Calculated properties

r2SCAN gives Li3H3I2ClBr3 in Cm, monoclinic ((001)-plane biaxial strain: -0.5%) (remark: without LO-TO splitting) a highest-frequency Γ mode without LO–TO splitting of 2749 1/cm.